Computed values

Q: What does r2SCAN+rVV10 give for Ga6AlPSb6 (Imm2, no. 44) (under biaxial strain of -1% in the (001) plane) (remark: doubtful)?
A: The average electron effective mass is 0.15 mₑ.

Q: What does HSE06+D3 give for C12H8AgN5O3 (C2, no. 5) (at p = 3 GPa)?
A: The calculated lowest direct band-gap energy E_dir is 3.054 eV.

Task: estimate the PET-OMAD-S (machine-learned potential) result for ZrIr2Pd (P4/mmm, no. 123).
Answer: G_Hill 134.1 GPa, E_VRH 339.0 GPa, elastic stiffness constant C11 379.9 GPa, elastic stiffness constant C12 169.2 GPa, elastic stiffness constant C13 171.7 GPa and elastic stiffness constant C33 370.5 GPa

Q: What does AM05 give for Ag2SnP2 (P-3m1, no. 164) (remark: doubtful: it includes the strain energy of another functional's geometry)?
A: The ΔEf is 0.12 eV/atom.